Computed values

With WC, we obtain for the S_As defect (next to 3 Al and 1 Ga) in ordered Ga₀.₂Al₀.₈As (Cm, no. 8) (1 in every 15 substituted) a calculated widest gap near the Fermi level of 1.417 eV and a calculated gap between filled and empty levels of 0.000 eV.
With SevenNet-0 (machine-learned potential), we obtain for rhombohedral germanium selenide an energy of formation of -0.2 eV per atom. Measurements on GeSe (Pnma) find a formation enthalpy of -50.3 kJ/mol (298.15 K, fluorine combustion calorimetry).